According to B3LYP-D4/C-PCM, the first transition state in the aqueous cleavage of the Mo-O bond of MoO2(OH)-OMoO2OH (a cluster model of MoO3) by F⁻ (2 further explicit waters, etchant at 1 mol/L, a path on which the metal first binds the new group; at this point: Mo-F forms and H transfer) has a Mo–O distance to the leaving group of 1.847 Å, an abs(ν$_{imag}$) of 91 cm-1, an internuclear distance of the nascent Mo–F bond of 2.975 Å and an angle between the forming bond and the leaving-group bond of 79 deg.